Computed values

adsorbed BH3 → adsorbed BH2 + adsorbed H on Ru(10-15) bearing 2.4 Me-amd ligands per nm², 1.69 nm² cell, Me-amd: N,N'-dimethylacetamidinate
functional: rev-vdW-DF2
remark: not checked against measurements
ΔEr (each adsorbed species calculated separately): -0.33 eV

hydroxylated α-Al2O3(1-102), with 4.1 terminal OH and 4.1 bridging OH per nm², after adsorbing 3.3 HCl per nm², 1.22 nm² cell
functional: r²SCAN+rVV10
remark: from a provisional projection; the starting surface has a lower form
ICOHP(H-O), mean for added H bonded to 1 O: -8.96 eV
mean BO(H–O) by ICOBI, added H bonded to 1 O: 0.74

columbium (space group Im-3m), vacancy-mediated Sc diffusion, on Nb's site, paired with a vacancy of Nb
functional: optB86b-vdW on r²SCAN geometries
remark: the same calculation in r2SCAN missed its lab check on differences between solutes
Ea for diffusion, equilibrium cv: 2.98 eV
diffusion activation energy at constant vacancy concentration: 0.18 eV

amorphous Ga2O3, O atom (bonded to 2 Ga; 2.90 Å from the defect) at an O vacancy with one H 2.3 Å away (charge -1; as H on metal; the missing O was bonded to 3 Ga; the metals nearest to the vacant site are Ga at 1.0 Å, Ga at 1.7 Å, Ga at 3.0 Å, Ga at 3.5 Å and Ga at 3.6 Å)
functional: LAK on r²SCAN geometries
remark: such values missed their lab check; a learned potential made the glass; metals trap two of the electrons; includes a lasting rearrangement of the glass
¹⁷O C_Q: -4.67 MHz

antipolar orthorhombic (Pbca) Hf0.5Zr0.5O2 with Al on 6.25% of the cation sites and P on 6.25% of the cation sites, stress-free, one quasi-random Hf14Zr14Al2P2O64 cell
functional: DFT-LDA
remark: not checked against measurements
energy relative to the polar orthorhombic Pca2_1 phase: 25.9 meV per formula unit

a-As2Se3, reaction As-As + HCl → As-Cl + H-As of one molecule with one As-As bond, at one 2.53 Å bond picked for a low product, with the attacked As bonded to 2 Se and 1 As, and the leaving As to 1 Se and 2 As at angles of 85° and 95° to the bond
functional: transition-state theory on r²SCAN+rVV10
remark: not checked against measurements; a learned potential made the glass; no tunnelling or back reaction
decadic logarithm of the kinetic prefactor in s⁻¹ with the zero-point vibrational term at 900 °C: 13.7

non-crystalline Ga-Zn oxide of metal composition Ga:Zn = 1:1, Zn atom (bonded to 4 O; 3.90 Å from the defect) at an O vacancy holding one H (charge +1; as H on metal; the missing O was bonded to 2 Ga and 1 Zn; nearest metals Ga at 1.5 Å, Ga at 2.1 Å, Zn at 2.3 Å, Ga at 3.3 Å and Ga at 3.4 Å)
functional: r²SCAN
remark: not checked against measurements; a learned potential made the glass; without the cell's charged background, about 0.2 eV higher per unit of positive charge; with the core hole its sign may differ
initial-state ΔBE(Zn 1s) vs. the Zn mean in the defect-free film: 0.13 eV
initial-state zinc 1s core-electron binding energy minus that of the same atom without the defect: 0.08 eV

the reaction cyclo[C(CHCH3)CHCHCHCH]* → cyclo[C(CCH3)CHCHCHCH]* + H* on Co/Si-terminated CoSi2(110)
functional: r²SCAN+rVV10//rev-vdW-DF2
remark: not checked against measurements; the surface itself rearranges
ΔEr (each adsorbed species calculated separately): -0.06 eV